DFT results

Formula; Space group; System; Functional; Average lattice parameter a referred to the host unit cell [Å]; Mean c lattice constant per host cell [Å]
Ru (elemental ruthenium); P63/mmc, No. 194; ordered alloy with Sb on 1 of 16 Ru sites, cell formula Ru15Sb, SG P-6m2, charge 0; r2SCAN; 2.725; 4.314